crystal	space group	case	method	remark	top zone-centre optical mode [1/cm]
cubic Pt3Rh	Pm-3m, #221	cell parameters taken from Mn3Rh	r²SCAN	without LO-TO splitting	373
InGaAl3As5	Imm2	on the lattice of InGaAl3P5	r²SCAN	without LO-TO splitting	427
AlSiCN	P3m1	-1.5% biaxial strain in the (11-20) plane	PBEsol	without LO-TO splitting	814
orthorhombic BaAu2P4	Fddd, #70	under biaxial strain of -1% in the (010) plane	HSE06	without LO-TO splitting	470
rhombohedral RbBiSe2	R-3m, #166	-	PBEsol	without LO-TO splitting	155
tetragonal Ag2HgGeTe4	I-4, #82	ε_biax = +1.5% in the (001) plane, all other strains zero	MACE-MPA-0 (machine-learned potential)	without LO-TO splitting	167
orthorhombic Hf2N2Se	Immm, #71	-	r²SCAN	without LO-TO splitting	684
tetragonal Tl2TeCl2Br4	I4/m, #87	-	HSE06	without LO-TO splitting	265